DFT-PBEsol run on rhombohedral Al2NiSr (R-3m) finished: elastic stiffness c13 = 18.77 GPa, elastic stiffness c33 = 95.35 GPa, elastic stiffness c44 = 21.41 GPa, ν (Hill average) = 0.246, aggregate compressional wave velocity VP = 5.216 km/s, isotropic aggregate VS = 3.026 km/s
DFT-PBEsol run on rhombohedral BeHgS2 (R3m) finished: elastic stiffness c13 = 52.95 GPa, elastic stiffness c33 = 169.7 GPa, elastic stiffness c44 = 28.82 GPa, ν (Hill average) = 0.321, aggregate compressional wave velocity VP = 4.287 km/s, isotropic aggregate VS = 2.199 km/s
DFT (LDA) run on rhombohedral ordered Mg0.4Zn0.6S0.2Te0.8 (R3m) finished: elastic stiffness c13 = 32.79 GPa, elastic stiffness c33 = 84.43 GPa, elastic stiffness c44 = 15.82 GPa, ν (Hill average) = 0.334, aggregate compressional wave velocity VP = 4.024 km/s, isotropic aggregate VS = 2.009 km/s
DFT-PBEsol run on WRu2Si (P4/mmm) finished: elastic stiffness c13 = 240.5 GPa, elastic stiffness c33 = 447.4 GPa, elastic stiffness c44 = 164.0 GPa, ν (Hill average) = 0.290, aggregate compressional wave velocity VP = 6.327 km/s, isotropic aggregate VS = 3.442 km/s
DFT-PBEsol run on AuAlS2 (R-3m) finished: elastic stiffness c13 = 55.61 GPa, elastic stiffness c33 = 352.1 GPa, elastic stiffness c44 = 12.70 GPa, ν (Hill average) = 0.341, aggregate compressional wave velocity VP = 4.504 km/s, isotropic aggregate VS = 2.212 km/s
DFT-PBEsol run on Zr2Ti2CrN5 (I4/mmm) finished: elastic stiffness c13 = 114.2 GPa, elastic stiffness c33 = 562.1 GPa, elastic stiffness c44 = 130.2 GPa, largest on-site spin moment = 2.300 Bohr magnetons, ν (Hill average) = 0.238, aggregate compressional wave velocity VP = 8.704 km/s
DFT-PBEsol run on trigonal C3Si2Ti (P3m1) finished: elastic stiffness c13 = 92.15 GPa, elastic stiffness c33 = 422.2 GPa, elastic stiffness c44 = 32.33 GPa, ν (Hill average) = 0.323
DFT-PBEsol run on hexagonal GaTiZn (P-6m2) finished: elastic stiffness c13 = 66.42 GPa, elastic stiffness c33 = 205.6 GPa, elastic stiffness c44 = 95.98 GPa, ν (Hill average) = 0.219, aggregate compressional wave velocity VP = 5.921 km/s, isotropic aggregate VS = 3.553 km/s